{"compound": "tetragonal NbTc₂(110) surface", "space_group": "No. 139", "method": "r²SCAN", "specific surface energy [J m-2]": 2.59}
{"compound": "orthorhombic Pd₂Se(111) surface", "space_group": "No. 62", "method": "r²SCAN", "specific surface energy [J m-2]": 0.51}
{"compound": "tetragonal Sm₅Fe₂Ga(100) surface", "space_group": "No. 140", "method": "r²SCAN", "specific surface energy [J m-2]": 1.00}
{"compound": "Ca8FeBi3ON2", "space_group": "P4/mmm", "system": "(100) surface", "method": "r2SCAN+rVV10", "specific surface energy [J m-2]": 0.73}